First-principles data

Sn₂Ta [I4/mcm] | r2SCAN | DOS within ~0.2 eV of E_F 0.535 states/eV per atom
Ni₂PtCoSi₅(11-20) surface [P3m1], 7.5 Å film | LDA | DOS within ~0.2 eV of E_F 0.484 states/eV per atom
La₃P₂S(11-20) surface [P-3m1], 8.4 Å film | TM | DOS within ~0.2 eV of E_F 0.471 states/eV per atom
InRhRuTi(110) surface [F-43m], 8.8 Å film | PBEsol | DOS within ~0.2 eV of E_F 0.578 states/eV per atom
epsilon-tungsten semicarbide | r2SCAN+SOC | DOS within ~0.2 eV of E_F 0.534 states/eV per atom
Al₆MoNb [C2/m] | SCAN+rVV10 | DOS within ~0.2 eV of E_F 0.186 states/eV per atom | spin polarization P close to the Fermi level 13.06 % | largest local magnetic moment (spin contribution) 0.487 Bohr magnetons
ZrCuGe [Pnma], (001) surface, 14.6 Å film | HSE06 | DOS within ~0.2 eV of E_F 0.416 states/eV per atom
Mo2Co3Si4 [Imm2] | r2SCAN | DOS within ~0.2 eV of E_F 0.742 states/eV per atom